hybrid DFT (HSE06) gives Cu₃AsSe₂S₂ (Pmn2₁, no. 31) a computed minimum vertical gap between the valence and conduction bands of 0.60 eV.
hybrid DFT (HSE06) gives the scandium indium oxide Sc₂In₄O₉ (P-3c1, no. 165) a computed minimum vertical gap between the valence and conduction bands of 4.11 eV, a mass density of 6.22 g/cm3 and an energy relative to competing phases of 36 meV/atom.
hybrid DFT (HSE06) gives Na2Te (Fm-3m) a computed minimum vertical gap between the valence and conduction bands of 2.88 eV.
hybrid DFT (HSE06) gives the rubidium praseodymium telluride RbPrTe₄ (P4/nbm, no. 125) (remark: 4f levels left out) a computed minimum vertical gap between the valence and conduction bands of 1.61 eV and a computed band gap with SOC of 0.78 eV.
hybrid DFT (HSE06) gives the strontium beryllium oxide SrBe₃O₄ (P-62c, no. 190) a computed minimum vertical gap between the valence and conduction bands of 5.73 eV and a computed band gap with SOC of 5.71 eV.
hybrid DFT (HSE06) gives inverse spinel Zn₂SnO₄ (Imma, no. 74) a computed minimum vertical gap between the valence and conduction bands of 2.81 eV.
hybrid DFT (HSE06) predicts that the zirconium sulfide ZrS₃ (P2₁/m, no. 11) has a computed minimum vertical gap between the valence and conduction bands of 2.07 eV. Measurements on it find a smallest direct gap of 2.57 eV (ZrSe3 type, single crystal, E perpendicular to b, optical absorption).
hybrid DFT (HSE06) predicts that the bismuth molybdenum oxide Bi₆MoO₁₂ (R-3, no. 148) has a computed minimum vertical gap between the valence and conduction bands of 2.89 eV.
hybrid DFT (HSE06) gives M-type LuTaO₄ a computed minimum vertical gap between the valence and conduction bands of 5.91 eV, a computed band gap with SOC of 5.74 eV, a mass density of 9.78 g/cm3 and an energy relative to competing phases of 8 meV/atom. Measurements on LuTaO4 (phase not stated) find a density of 9.75 g/cm³.
r2SCAN+rVV10 predicts that RhSbS (P213) has a computed minimum vertical gap between the valence and conduction bands of 1.40 eV.
hybrid DFT (HSE06) predicts that the magnesium cadmium zinc oxide Mg₂CdZnO₄ (I-42m, no. 121) has a computed minimum vertical gap between the valence and conduction bands of 2.99 eV.
hybrid DFT (HSE06) gives K2Pt(CN)4 (Pccn) a computed minimum vertical gap between the valence and conduction bands of 3.77 eV, a computed band gap with SOC of 3.56 eV, a mass density of 2.70 g/cm3 and an energy relative to competing phases of -9 meV/atom.
hybrid DFT (HSE06) gives the lead titanium oxide PbTiO₄ (I4₁md, no. 109) a computed minimum vertical gap between the valence and conduction bands of 2.52 eV.
hybrid DFT (HSE06) predicts that Rb₃BP₂ (C2/c, no. 15) has a computed minimum vertical gap between the valence and conduction bands of 2.57 eV.
hybrid DFT (HSE06) predicts that the lithium copper fluoride LiCuF₂ (R-3m, no. 166) has a computed minimum vertical gap between the valence and conduction bands of 4.75 eV, a mass density of 4.09 g/cm3 and an energy relative to competing phases of 68 meV/atom.
hybrid DFT (HSE06) predicts that HfGeO4 (I41/a) has a computed minimum vertical gap between the valence and conduction bands of 6.40 eV and a computed band gap with SOC of 6.24 eV.